Calculated properties

| crystal | case | method | remark | result |
|---|---|---|---|---|
| gaseous AlMe2(OEt) | name: ethoxodimethylaluminium | ωB97M-V//ωB97X-D3(BJ) | not checked against measurements; the ion is at best metastable | adiabatic electron affinity (EA_a) -0.19 eV; vertical detachment energy (VDE) of the anion 0.60 eV |
| gaseous Ge(NHMe) | name: (methylamido)germanium | ωB97M-V//ωB97X-D3(BJ) | not checked against measurements; a ground state's spin is unsure | adiabatic electron affinity (EA_a) 0.17 eV |
| gaseous WBr2 | name: tungsten dibromide | PBE0-D3(BJ)//ωB97X-D3(BJ) | not checked against measurements; a ground state's spin is unsure | adiabatic electron affinity (EA_a) 2.05 eV; vertical detachment energy (VDE) of the anion 2.27 eV |
| gaseous PbMe4 | name: tetramethyllead | B2GP-PLYP-D3(BJ)//ωB97X-D3(BJ) | not checked against measurements; the ion is at best metastable | adiabatic electron affinity (EA_a) -0.30 eV; vertical detachment energy (VDE) of the anion 0.95 eV |
| gaseous NbF4(CO) | name: carbonyltetrafluoroniobium | ωB97M-V//ωB97X-D3(BJ) | not checked against measurements | adiabatic electron affinity (EA_a) 2.07 eV |
| gaseous GaMe2(tBu) | name: (tert-butyl)dimethylgallium | r2SCAN-D4//ωB97X-D3(BJ) | not checked against measurements; the ion is at best metastable | adiabatic electron affinity (EA_a) 0.16 eV; vertical detachment energy (VDE) of the anion 0.89 eV |
| gaseous SiMe2Cl | name: chlorodimethylsilicon | ωB97M-V//ωB97X-D3(BJ) | - | adiabatic electron affinity (EA_a) 1.60 eV |
| gaseous CoCp(CO)2 | name: dicarbonyl(cyclopentadienyl)cobalt | ωB97M-V//ωB97X-D3(BJ) | not checked against measurements; the double hybrid and the other functionals disagree; spin-contaminated | adiabatic electron affinity (EA_a) 0.54 eV; vertical detachment energy (VDE) of the anion 1.12 eV |
| gaseous SnH3(vinyl) | name: trihydrido(vinyl)tin | ωB97M-V//ωB97X-D3(BJ) | not checked against measurements; the ion is at best metastable | adiabatic electron affinity (EA_a) -0.51 eV; vertical detachment energy (VDE) of the anion 0.86 eV |
| gaseous Zn(NEtMe)2 | name: bis(ethylmethylamido)zinc | r2SCAN-D4//ωB97X-D3(BJ) | not checked against measurements; the ion is at best metastable | adiabatic electron affinity (EA_a) 0.00 eV; vertical detachment energy (VDE) of the anion 1.17 eV |
| gaseous SiH(NiPr2) | name: (diisopropylamido)hydridosilicon | B2GP-PLYP-D3(BJ)//ωB97X-D3(BJ) | not checked against measurements; more diffuse functions might bind the anion more | adiabatic electron affinity (EA_a) 0.01 eV; vertical detachment energy (VDE) of the anion 0.06 eV |
| gaseous La(SH)2 | name: bis(sulfanyl)lanthanum | PBE0-D3(BJ)//ωB97X-D3(BJ) | not checked against measurements; a ground state's spin is unsure | adiabatic electron affinity (EA_a) 1.13 eV; vertical detachment energy (VDE) of the anion 1.22 eV |
| gaseous Si5H12 | name: neopentasilane | PBE0-D3(BJ)//ωB97X-D3(BJ) | not checked against measurements | adiabatic electron affinity (EA_a) 0.31 eV; vertical detachment energy (VDE) of the anion 1.50 eV |
| gaseous SiMe3 | name: trimethylsilyl radical | B2GP-PLYP-D3(BJ)//ωB97X-D3(BJ) | - | adiabatic electron affinity (EA_a) 0.77 eV |
| gaseous BHCl2 | name: dichloroborane | B2GP-PLYP-D3(BJ)//ωB97X-D3(BJ) | not checked against measurements | adiabatic electron affinity (EA_a) 0.18 eV; vertical detachment energy (VDE) of the anion 1.19 eV |
| gaseous MoCp(CO)2(NO) | name: dicarbonyl(cyclopentadienyl)(nitrosyl)molybdenum | B2GP-PLYP-D3(BJ)//ωB97X-D3(BJ) | not checked against measurements; spin-contaminated | adiabatic electron affinity (EA_a) 0.26 eV; vertical detachment energy (VDE) of the anion 1.05 eV |